Simulation summary

1. MgFeCrO4 (Imma): HSE06 theoretical Eg^dir 2.73 eV, mass density 4.42 g cm⁻³, energy relative to competing phases 21 meV atom⁻¹
2. orthorhombic strontium hydroxide (Pnma): HSE06 theoretical Eg^dir 6.16 eV
3. antifluorite sodium oxide: HSE06 theoretical Eg^dir 3.54 eV
4. triclinic sodium tetratellurite (P-1): HSE06 theoretical Eg^dir 4.38 eV
5. chalcopyrite ZnSnP2 (I-42d): HSE06 theoretical Eg^dir 1.68 eV; vs measured: band gap 1.45 eV (298 K)
6. MgCrVO4 (Imma): HSE06 theoretical Eg^dir 3.00 eV, mass density 4.34 g cm⁻³, energy relative to competing phases 3 meV atom⁻¹
7. Cs2PaF7 (C2/c): HSE06 theoretical Eg^dir 6.28 eV
8. calcio-olivine (dicalcium silicate): HSE06 theoretical Eg^dir 6.10 eV